Simulation summary

Na$_3$HF$_2$ in Immm (uniaxial strain ε = +0.8% along [001]) was studied in PBEsol, where its static k value equals 6.5.
ordered InAs$_{0.25}$P$_{0.25}$Sb$_{0.5}$ in Cm was studied in MN15 (remark: doubtful: it includes the strain energy of another functional's geometry), where its formation energy referenced to the Cm phases of In$_2$AsSb and In$_2$PSb equals -0.786 meV per atom.